Computed values

Within RPA@r²SCAN, SnTe [F-43m] is found to have an energy relative to the I4/mmm phase of 335.3 meV per atom. Within N12, Hf₄N₅ (hafnium nitride) [C2/m, no. 12] (remark: doubtful: it includes the strain energy of another functional's geometry) is found to have a formation energy per atom of -1.58 eV per atom.